Calculations on the point defect Sb$_{\mathrm{N}}$ in gallium nitride (charge-state-specific ground-state geometry) with DFT-r2SCAN (remark: not checked against measurements) yield a lowest principal value of the defect elastic dipole, q = +1, Fermi energy at the valence-band maximum (expansion positive) of 25.3 eV, a middle eigenvalue of the elastic dipole tensor, charge state +1, E$_{F}$ at the valence band maximum (positive for lattice expansion) of 30.8 eV and a largest principal value of the elastic dipole tensor in charge state +1 with the Fermi level at the VBM (positive for lattice expansion) of 32.0 eV.

With DFT-HSE06, we obtain for a nearest-neighbor B$_{\mathrm{Al}}$–V$_{\mathrm{Al}}$ pair in aluminum nitride (charge-state-specific ground-state geometry) (remark: not checked against measurements) a lowest principal value of the defect elastic dipole, q = -3, Fermi energy at the valence-band maximum (expansion positive) of -27.1 eV, a middle eigenvalue of the elastic dipole tensor, charge state -3, E$_{F}$ at the valence band maximum (positive for lattice expansion) of 6.6 eV and a largest principal value of the elastic dipole tensor in charge state -3 with the Fermi level at the VBM (positive for lattice expansion) of 13.0 eV.

With DFT-r2SCAN, we obtain for the point defect Fe$_{\mathrm{i}}$ in silicon (charge-state-specific ground-state geometry) a lowest principal value of the defect elastic dipole, q = +1, Fermi energy at the valence-band maximum (expansion positive) of 2.1 eV, a middle eigenvalue of the elastic dipole tensor, charge state +1, E$_{F}$ at the valence band maximum (positive for lattice expansion) of 2.1 eV and a largest principal value of the elastic dipole tensor in charge state +1 with the Fermi level at the VBM (positive for lattice expansion) of 2.7 eV.

With DD-r2SCAN, we obtain for Al on Zr's site next to N on O's site in HfZrO4 (Pc) (an ordered alloy, in its lowest form at each charge) (remark: the supercell may bias an open shell's anisotropy; not checked against measurements) a lowest principal value of the defect elastic dipole, q = -1, Fermi energy at the valence-band maximum (expansion positive) of -6.3 eV, a middle eigenvalue of the elastic dipole tensor, charge state -1, E$_{F}$ at the valence band maximum (positive for lattice expansion) of -3.7 eV and a largest principal value of the elastic dipole tensor in charge state -1 with the Fermi level at the VBM (positive for lattice expansion) of 4.3 eV.

With DFT-r2SCAN, we obtain for a nearest-neighbor Se$_{\mathrm{Si}}$–V$_{\mathrm{Si}}$ pair in 4H-silicon carbide (in the lowest-lying minimum on its diffusion path) (remark: a rival form or path lies close; not checked against measurements) a lowest principal value of the defect elastic dipole, q = -2, Fermi energy at the valence-band maximum (expansion positive) of -7.7 eV, a middle eigenvalue of the elastic dipole tensor, charge state -2, E$_{F}$ at the valence band maximum (positive for lattice expansion) of 3.1 eV and a largest principal value of the elastic dipole tensor in charge state -2 with the Fermi level at the VBM (positive for lattice expansion) of 10.7 eV.

Calculations on a nearest-neighbor N$_{\mathrm{O}}$–V$_{\mathrm{O}}$ pair in beta-gallium oxide (C2/m) (in the lowest-lying minimum on its diffusion path) with DFT-r2SCAN (remark: a rival form or path lies close; not checked against measurements) yield a lowest principal value of the defect elastic dipole, q = +1, Fermi energy at the valence-band maximum (expansion positive) of 2.0 eV, a middle eigenvalue of the elastic dipole tensor, charge state +1, E$_{F}$ at the valence band maximum (positive for lattice expansion) of 4.6 eV and a largest principal value of the elastic dipole tensor in charge state +1 with the Fermi level at the VBM (positive for lattice expansion) of 6.8 eV.

Calculations on the point defect H$_{\mathrm{i}}$ in alpha-alumina (R$\bar{3}$c) (in the lowest-lying minimum on its diffusion path) with DFT-r2SCAN (remark: not checked against measurements) yield a lowest principal value of the defect elastic dipole, q = +1, Fermi energy at the valence-band maximum (expansion positive) of -0.7 eV, a middle eigenvalue of the elastic dipole tensor, charge state +1, E$_{F}$ at the valence band maximum (positive for lattice expansion) of 3.6 eV and a largest principal value of the elastic dipole tensor in charge state +1 with the Fermi level at the VBM (positive for lattice expansion) of 11.9 eV.

Calculations on interstitial O next to interstitial O in α-quartz SiO2 (P3221) (in its lowest form at each charge) with HSEsol (remark: not checked against measurements) yield a lowest principal value of the defect elastic dipole, q = -2, Fermi energy at the valence-band maximum (expansion positive) of 0.7 eV, a middle eigenvalue of the elastic dipole tensor, charge state -2, E$_{F}$ at the valence band maximum (positive for lattice expansion) of 8.2 eV and a largest principal value of the elastic dipole tensor in charge state -2 with the Fermi level at the VBM (positive for lattice expansion) of 12.6 eV.

With RPBE, we obtain for the point defect Zr$_{\mathrm{Al}}$ in L12 scandium trialuminide (Pm$\bar{3}$m) (remark: not checked against measurements) a lowest eigenvalue of the elastic dipole tensor (positive for lattice expansion) of 6.2 eV, an intermediate eigenvalue of the elastic dipole tensor (positive for lattice expansion) of 6.2 eV and a largest principal value of the elastic dipole tensor (positive for lattice expansion) of 9.3 eV.

With DFT-HSE06, we obtain for N on O's site next to interstitial H in monoclinic HfO2 (P21/c) (in its lowest form at each charge) (remark: not checked against measurements) a lowest principal value of the force dipole tensor at defect charge q = 0 (positive when it dilates the crystal) of -0.6 eV, a middle principal value of the elastic dipole tensor P$_{ij}$ at q = 0 (positive = expands the crystal) of 2.5 eV and a P$_{1}$ in the 0 charge state (elastic dipole principal values ordered P$_{1}$ ≥ P$_{2}$ ≥ P$_{3}$, positive for dilatation of the crystal) of 6.6 eV.

With DFT-PBEsol, we obtain for the point defect Ga$_{\mathrm{Co}}$ in hcp cobalt (P6$_{3}$/mmc) (remark: the same calculation in RPBE missed its lab check) a lowest eigenvalue of the elastic dipole tensor (positive for lattice expansion) of 3.1 eV, an intermediate eigenvalue of the elastic dipole tensor (positive for lattice expansion) of 3.1 eV and a largest principal value of the elastic dipole tensor (positive for lattice expansion) of 3.6 eV.

Calculations on interstitial Cu in Si2N2O (Cmc21) (in the lowest form on its migration path) with DFT-HSE06 (remark: not checked against measurements) yield a lowest principal value of the defect elastic dipole, q = +1, Fermi energy at the valence-band maximum (expansion positive) of -6.9 eV, a middle eigenvalue of the elastic dipole tensor, charge state +1, E$_{F}$ at the valence band maximum (positive for lattice expansion) of -6.4 eV and a largest principal value of the elastic dipole tensor in charge state +1 with the Fermi level at the VBM (positive for lattice expansion) of -4.7 eV.

Calculations on the point defect Sn$_{\mathrm{Zr}}$ in monoclinic zirconia (charge-state-specific ground-state geometry) with DFT-r2SCAN (remark: not checked against measurements) yield a lowest principal value of the defect elastic dipole, q = -2, Fermi energy at the valence-band maximum (expansion positive) of 12.4 eV, a middle eigenvalue of the elastic dipole tensor, charge state -2, E$_{F}$ at the valence band maximum (positive for lattice expansion) of 15.5 eV and a largest principal value of the elastic dipole tensor in charge state -2 with the Fermi level at the VBM (positive for lattice expansion) of 23.6 eV.

With DFT-r2SCAN, we obtain for the point defect Ag$_{\mathrm{Ta}}$ in theta-tantalum nitride (remark: not checked against measurements) a lowest eigenvalue of the elastic dipole tensor (positive for lattice expansion) of -2.2 eV, an intermediate eigenvalue of the elastic dipole tensor (positive for lattice expansion) of 8.8 eV and a largest principal value of the elastic dipole tensor (positive for lattice expansion) of 8.8 eV.

With DD-r2SCAN, we obtain for Mo on In's site in bixbyite In2O3 (Ia-3) (in its lowest form at each charge) (remark: not checked against measurements) a lowest principal value of the defect elastic dipole, q = +3, Fermi energy at the valence-band maximum (expansion positive) of 0.1 eV, a middle eigenvalue of the elastic dipole tensor, charge state +3, E$_{F}$ at the valence band maximum (positive for lattice expansion) of 0.4 eV and a largest principal value of the elastic dipole tensor in charge state +3 with the Fermi level at the VBM (positive for lattice expansion) of 2.3 eV.

Calculations on a nearest-neighbor V$_{\mathrm{O}}$–V$_{\mathrm{O}}$ pair in IGZO (P2/m) (cations ordered, energetically most favourable configuration at each charge) with DD-r2SCAN (remark: not checked against measurements) yield a lowest principal value of the force dipole tensor at defect charge q = 0 (positive when it dilates the crystal) of -18.4 eV, a middle principal value of the elastic dipole tensor P$_{ij}$ at q = 0 (positive = expands the crystal) of -17.0 eV and a P$_{1}$ in the 0 charge state (elastic dipole principal values ordered P$_{1}$ ≥ P$_{2}$ ≥ P$_{3}$, positive for dilatation of the crystal) of -7.6 eV.